Computed values

transition-state theory on rev-vdW-DF2//r²SCAN+rVV10 gives bis(ethylcyclopentadienyl)ruthenium adsorbed on a full inhibitor layer of pinacolborane (bound by HBpin → BC6H12O2* + ½ H2; 2.5 per nm²), less one molecule per cell, on bare Ru(0001) surface (cell footprint 1.57 nm², gas pressure set to 10 Pa) (remark: not checked against measurements; with estimated vibrations) a log₁₀ of the equilibrium fractional surface coverage of the undissociated molecule at 250 °C, reactions excluded of -9.6. transition-state theory on ωB97M-V//r²SCAN+rVV10 predicts that HfCl4 adsorbed on a full inhibitor layer of butanoic acid (bound by nPrCOOH + OH* → C4H7O2* + H2O; 5.0 per nm²) on amorphous HfO2 with 6.7 OH per nm² (1.19 nm² cell, gas at 10 Pa) (remark: not checked against measurements; one patch of a glass that a learned potential made; with estimated vibrations) has a log₁₀ of the equilibrium fractional surface coverage of the undissociated molecule at 250 °C, reactions excluded of -8.3. transition-state theory on r²SCAN+rVV10 predicts that bis(ethylcyclopentadienyl)ruthenium adsorbed on a full inhibitor layer of (dimethylamino)trimethylsilane (bound by SiMe3(NMe2) → SiC3H9* + C2H6N*; 0.7 per nm²) on dried a-SiO2 with strained, exposed Si sites and 1.4 free OH/nm² (cell footprint 1.45 nm², gas pressure set to 10 Pa) (remark: not checked against measurements; one patch of a glass that a learned potential made; the slab has a lower form; with estimated vibrations) has a log₁₀ of the equilibrium fractional surface coverage of the undissociated molecule at 250 °C, reactions excluded of -5.1. transition-state theory on rev-vdW-DF2//r²SCAN+rVV10 predicts that WF6 adsorbed on a full inhibitor layer of acetylacetone (enol) (bound by Hacac → C5H7O2* + ½ H2; 2.7 per nm²) on bare W(110) (1.48 nm² cell, gas at 10 Pa) (remark: not checked against measurements; the adsorbed precursor is ionized, so this holds only at about one per cell; with estimated vibrations) has a log₁₀ of the equilibrium fractional surface coverage of the undissociated molecule at 400 °C, reactions excluded of -7.6. transition-state theory on r²SCAN+rVV10 predicts that bis(ethylcyclopentadienyl)ruthenium adsorbed on a full inhibitor layer of aniline (bound by aniline + OH* → C6H6N* + H2O; 2.7 per nm²) on amorphous MoO3 slab with a surface OH density of 4.1 per nm², modeling the native oxide on molybdenum (cell footprint 1.46 nm², gas pressure set to 10 Pa) (remark: not checked against measurements; one patch of a glass that a learned potential made; with estimated vibrations) has a log₁₀ of the equilibrium fractional surface coverage of the undissociated molecule at 250 °C, reactions excluded of -6.2. transition-state theory on r²SCAN+rVV10 predicts that tetrakis(ethylmethylamido)hafnium adsorbed on pristine (100) surface of TiC (cell footprint 1.21 nm², gas pressure set to 10 Pa) (remark: not checked against measurements; crowded by its periodic images) has a log₁₀ of the equilibrium fractional surface coverage of the undissociated molecule at 250 °C, reactions excluded of 0.0. transition-state theory on HSE06-D3(BJ)//r²SCAN+rVV10 predicts that HfCl4 adsorbed on a full inhibitor layer of butanethiol (bound by BuSH + NH2* → C4H9S* + NH3; 3.4 per nm²), less one molecule per cell, on Si(100)-(2×1), with one NH2 and one H on each dimer, and every NH2 on the same side of the row (1.18 nm² cell, gas at 10 Pa) (remark: not checked against measurements; with estimated vibrations) has a log₁₀ of the equilibrium fractional surface coverage of the undissociated molecule at 250 °C, reactions excluded of 0.0. transition-state theory on rev-vdW-DF2//r²SCAN+rVV10 predicts that WCl5 adsorbed on bare Mo(110) (1.12 nm² cell, gas at 10 Pa) (remark: this method missed its lab check on desorption) has a log₁₀ of the equilibrium fractional surface coverage of the undissociated molecule at 250 °C, reactions excluded of 0.0.